Computed values

Crystal; System; Theory; Remark; BE(Pt 4f7/2) relative to the Fermi edge with single-line experimental calibration [eV]; Pt 4f7/2 binding energy shift relative to the substrate peak [eV]; Pt 4f7/2 core-level shift excluding final-state screening, relative to the same line of the substrate [eV]; ΔBE_final(Pt 4f7/2) vs. substrate peak [eV]
clean (111) surface of platinum; "surface Pt atom (bonded to 9 Pt, and to C of the adsorbate; 0.2 Å above the adsorbate-free surface's top heavy atom) beside the adsorbed product of the step AlMe2* → AlMe* + Me* (earlier: AlMe3 monomer dissociates at its bond to Me), surface coverage 0.94 nm⁻²"; r2SCAN ΔSCF on r2SCAN+rVV10 geometries; "its lab check passed, but had no case like this; one Me had left the Al atom beforehand, which the equation doesn't show; the program warned about the relaxation's electronic state; the product may have lower forms"; 71.40; 0.34; -0.10; 0.44